{"formula": "MoNb₅N₆", "sg": "Amm2, #38", "case": "[010] axis strained uniaxially by +1%", "xc": "PBE", "unit-cell edge length a [angstrom]": 5.551, "b [angstrom]": 2.998, "c [angstrom]": 15.38, "volumetric mass density [g/cm^3]": 8.365, "avg. NN distance rNN [angstrom]": 2.194, "shortest center-to-vertex distance in the Nb coordination polyhedron [angstrom]": 2.187}
{"formula": "ordered KTa₀.₅Nb₀.₅O₃", "sg": "P4/mmm, #123", "xc": "PBE", "unit-cell edge length a [angstrom]": 4.027, "c [angstrom]": 8.054, "volumetric mass density [g/cm^3]": 5.696, "avg. NN distance rNN [angstrom]": 2.178, "shortest center-to-vertex distance in the K coordination polyhedron [angstrom]": 2.840, "maximum first-shell K–neighbour separation r_max [angstrom]": 2.855}
{"formula": "tantalum pentoxide", "sg": "Pmm2, #25", "xc": "PBEsol", "unit-cell edge length a [angstrom]": 3.834, "b [angstrom]": 7.310, "c [angstrom]": 6.188, "volumetric mass density [g/cm^3]": 8.461, "avg. NN distance rNN [angstrom]": 1.934, "shortest center-to-vertex distance in the Ta coordination polyhedron [angstrom]": 1.921, "measured": "Ta2O5 (phase not stated): density = 8.2 g/cm³ (given as specific gravity)"}
{"formula": "ZnNaO₄", "sg": "P2/m, #10", "case": "[010] axis strained uniaxially by -0.75%", "xc": "PBEsol", "unit-cell edge length a [angstrom]": 3.961, "b [angstrom]": 3.143, "c [angstrom]": 5.144, "volumetric mass density [g/cm^3]": 3.954, "avg. NN distance rNN [angstrom]": 1.667, "shortest center-to-vertex distance in the Zn coordination polyhedron [angstrom]": 2.087}
{"formula": "CoRu₅NbTa", "sg": "Immm, #71", "case": "[100] axis strained uniaxially by -1.5%", "xc": "PBE", "unit-cell edge length a [angstrom]": 5.378, "b [angstrom]": 5.460, "c [angstrom]": 7.786, "volumetric mass density [g/cm^3]": 12.17, "avg. NN distance rNN [angstrom]": 2.689, "shortest center-to-vertex distance in the Ta coordination polyhedron [angstrom]": 2.689}
{"formula": "MgLiC₁₂", "sg": "P6/mmm, #191", "xc": "PBE", "unit-cell edge length a [angstrom]": 4.352, "c [angstrom]": 7.492, "volumetric mass density [g/cm^3]": 2.369, "avg. NN distance rNN [angstrom]": 1.574}
{"formula": "ordered NaMnP₀.₅As₀.₅", "sg": "P4mm, #99", "case": "ferromagnetic configuration", "xc": "PBEsol", "unit-cell edge length a [angstrom]": 3.755, "c [angstrom]": 7.143, "volumetric mass density [g/cm^3]": 4.315, "avg. NN distance rNN [angstrom]": 2.501}
{"formula": "TaNb2P3", "sg": "Cm", "case": "-3% uniaxial strain along [010]", "xc": "PBEsol", "unit-cell edge length a [angstrom]": 11.88, "b [angstrom]": 3.216, "c [angstrom]": 10.05, "volumetric mass density [g/cm^3]": 8.284, "avg. NN distance rNN [angstrom]": 2.504, "shortest center-to-vertex distance in the Nb coordination polyhedron [angstrom]": 2.501}
{"formula": "In7Ga", "sg": "Cmmm", "xc": "PBE", "unit-cell edge length a [angstrom]": 6.470, "b [angstrom]": 9.749, "c [angstrom]": 6.706, "volumetric mass density [g/cm^3]": 6.857, "avg. NN distance rNN [angstrom]": 3.235, "shortest center-to-vertex distance in the In coordination polyhedron [angstrom]": 3.235}
{"formula": "Al₂GaN₃", "sg": "Cm, #8", "case": "biaxially strained by -1.5% in the (010) plane", "xc": "PBEsol", "unit-cell edge length a [angstrom]": 11.31, "b [angstrom]": 3.169, "c [angstrom]": 7.308, "volumetric mass density [g/cm^3]": 4.347, "avg. NN distance rNN [angstrom]": 1.887, "shortest center-to-vertex distance in the Al coordination polyhedron [angstrom]": 1.874}
{"formula": "β-MnO2", "sg": "P42/mnm", "case": "-1% uniaxial strain along [001]", "xc": "PBEsol", "unit-cell edge length a [angstrom]": 4.389, "c [angstrom]": 2.803, "volumetric mass density [g/cm^3]": 5.347, "avg. NN distance rNN [angstrom]": 1.862, "shortest center-to-vertex distance in the Mn coordination polyhedron [angstrom]": 1.862, "maximum first-shell Mn–neighbour separation r_max [angstrom]": 1.878, "measured": "unstrained MnO2 (β, P42/mnm): density = 5.03 g/cm³; unstrained MnO2 (β, rutile type, P42/mnm): a = 4.396, c = 2.871 Å"}
{"formula": "HfVO4", "sg": "Cmmm", "case": "-1.5% uniaxial strain along [001]", "xc": "PBE", "unit-cell edge length a [angstrom]": 6.622, "b [angstrom]": 6.686, "c [angstrom]": 3.074, "volumetric mass density [g/cm^3]": 7.161, "avg. NN distance rNN [angstrom]": 1.970, "shortest center-to-vertex distance in the Hf coordination polyhedron [angstrom]": 2.061}